{"compound": "MgO3Zn2", "space_group": "P-3m1", "system": "neutral antisite Mg on the Zn sublattice (Mg_{Zn}), +3% biaxial strain in the (0001) plane (cubic {111}), 24-atom supercell", "method": "GGA-PBEsol", "mean outward shift of the defect site's first shell of neighbours [Å]": -0.016, "largest shift of a host atom [Å]": 0.027}
{"compound": "C2NbTi", "space_group": "P4/mmm", "system": "neutral O interstitial (O_{i}), relative to the pure elements, supercell of 32 atoms", "method": "GGA-PBE", "remark": "doubtful: it includes the strain energy of another functional's geometry", "defect formation energy [eV]": 2.34}
{"compound": "Ti2CuAl", "space_group": "Pmmm", "system": "(110) surface, 6.9 Å film", "method": "DFT-LDA", "density of states within about 0.2 eV of the Fermi level [states/eV per atom]": 1.184}
{"compound": "LuZr", "space_group": "Cm", "system": "(010) face, 4.9 Å thick film", "method": "GGA-PBEsol", "mean distance to the nearest neighbour [Å]": 3.032, "distance between the film's outermost nuclei [Å]": 3.693, "shortest distance between two atoms [Å]": 2.896}
{"compound": "CdMg2O4Zn", "space_group": "R3m", "system": "(11-20) face, 7.8 Å thick film", "method": "HSE06 hybrid DFT", "electron affinity [eV]": 4.20}
{"compound": "H3Li2Rb", "space_group": "P-3m1", "system": "(11-20) face, 6.7 Å thick film", "method": "HSE06 hybrid DFT", "remark": "doubtful: the cells may differ in a second way, such as a distortion that only some of them made, so their differences needn't come from the stated change", "theoretical smallest direct gap [eV]": 3.353}
{"compound": "Al4OsRu", "space_group": "C2/m", "system": "(110) face, 5.9 Å thick film", "method": "GGA-PBEsol", "surface energy [J/m2]": 2.55}
{"compound": "Al2CoNi", "space_group": "Cmcm", "method": "EAM (force field)", "bulk modulus [GPa]": 162}
{"compound": "AgSe", "space_group": "F-43m", "system": "(110) surface, 10.3 Å film", "method": "GGA-PBE", "work function [eV]": 5.76}
{"compound": "Cl4LaRb", "space_group": "R-3m", "system": "(11-20) face, 5.1 Å thick film", "method": "PBE+D3(BJ)", "electron affinity [eV]": 2.46}
{"compound": "As6In7P", "space_group": "R3", "system": "substitutional Zn on the In site (Zn_{In}) (site 1 of 3), 1 out of 14", "method": "r2SCAN meta-GGA", "lattice constant a [Å]": 11.28, "lattice constant c [Å]": 10.51, "mean distance from the doped site to its 4 nearest neighbours [Å]": 2.461, "change in volume per atom [%]": -1.806}
{"compound": "ZrSnS3Se", "space_group": "P3m1", "system": "neutral S vacancy (site 2 of 3), 24-atom cell", "method": "DFT-LDA", "remark": "doubtful: the moment doesn't fit the electron count, so bands are partly filled on this k-mesh", "net spin moment of the cell [μB]": 0.850, "largest spin moment on one atom [μB]": 0.258}
{"compound": "Al2As4In3Sb", "space_group": "Cm", "system": "(010) face, 8.5 Å thick film", "method": "GGA-PBEsol", "electron affinity [eV]": 4.05}
{"compound": "Mo", "system": "(001) face, 7.8 Å thick film", "method": "r2SCAN meta-GGA", "density of states within about 0.2 eV of the Fermi level [states/eV per atom]": 1.308}
{"compound": "Pb3SeTe2", "space_group": "P-3m1", "method": "GGA-PBE", "volume [Å³/atom]": 33.6}
{"compound": "AsSb3Se3", "space_group": "R3m", "system": "substitutional S on the As site (S_{As}), 1 out of 4", "method": "r2SCAN meta-GGA", "lattice constant a [Å]": 10.97, "lattice constant c [Å]": 6.732, "mean distance from the doped site to its 3 nearest neighbours [Å]": 2.329, "change in volume per atom [%]": -1.321}
{"compound": "Al2As2In3P3", "space_group": "Cm", "system": "(010) face, 6.1 Å thick film", "method": "HSE06@PBE", "ionization energy [eV]": 5.65}
{"compound": "Al6LaY", "space_group": "P-6m2", "method": "SevenNet-l3i5 (machine-learned potential)", "energy of formation [eV/atom]": -0.45}
{"compound": "LiCuAgTeS3I", "space_group": "P1", "method": "r2SCAN meta-GGA", "remark": "doubtful: it includes the strain energy of another functional's geometry", "energy of formation [eV/atom]": -0.43}
{"compound": "fluorite CdF2", "system": "(111) face, 19.0 Å thick film", "method": "GGA-PBE", "mean distance to the nearest neighbour [Å]": 2.374, "distance between the film's outermost nuclei [Å]": 17.43, "shortest distance between two atoms [Å]": 2.373}
{"compound": "VMoS2Se2", "space_group": "P-6m2", "system": "neutral Se vacancy, 24-atom cell", "method": "PBE+D3(BJ)", "mean outward shift of the defect site's first shell of neighbours [Å]": 0.211, "largest shift of a host atom [Å]": 0.475}
{"compound": "melonite (NiTe2)", "method": "WC", "remark": "doubtful: it includes the strain energy of another functional's geometry", "energy of formation [eV/atom]": -0.14, "measured": "formation enthalpy = -21 kcal/mol, or -0.304 eV/atom (298 K)"}
{"compound": "LaBi2GaBr3", "space_group": "P4/mmm", "method": "PET-OMAD-S (machine-learned potential)", "volume [Å³/atom]": 32.4}
{"compound": "alpha-quartz O2Si", "space_group": "P3_221", "system": "(0001) face, 12.7 Å thick film", "method": "GGA-PBEsol", "electron affinity [eV]": 4.60, "measured": "O2Si (amorphous): electron affinity = 0.9 eV (300 K, approximate)"}